| Crystal | Space group | Functional | Remark | Mixing enthalpy with respect to P-6m2 La2Zn2GeSn and P-6m2 La2Zn2GeIn [meV/atom] |
|---|---|---|---|---|
| La4Zn4Ge2InSn | Imm2 | TM | doubtful: it includes the strain energy of another functional's geometry | 4.648 |